Simulation summary

crystal, system, method, remark, Ru-C distance in the transition state (breaking bond) [Å], C-O distance in the transition state (forming bond) [Å], magnitude of the transition state's imaginary frequency (rigid slab) [cm-1], net Bader charge on the adsorbate in the transition state [e], zero-point correction to the forward barrier [eV]
reaction Ru(hfac)2(CO)2* + O* → Ru(hfac)2(CO)* + CO2* on Ru(0001) precovered with 5.0 O per nm², "1.59 nm² cell, hfac: hexafluoroacetylacetonate", rev-vdW-DF2, "the barrier may be too high, as the path starts above the reactants' lowest state; a lower path, on which other bonds change too, may exist", 2.09, 1.69, 395, -1.86, -0.03